DFT results

| formula | symmetry | method | remark | result | measured |
|---|---|---|---|---|---|
| zinc-blende AlN | - | G0W0+BSE | - | refractive index at 589 nm with excitons 2.197 | AlN (P63mc): refractive index 2.2 |
| In3Bi2 | No. 164 | PBEsol | without LO-TO splitting | top optical phonon 101 cm⁻¹ | - |
| SrPtZnAl2 | No. 107 | HSEsol+SOC | - | volume 20.0 Å³ per atom | - |
| Cu2ZnGeSe2STe | No. 1 | PET-MAD-S 1.6 (machine-learned potential) | - | energy of formation -0.41 eV per atom | - |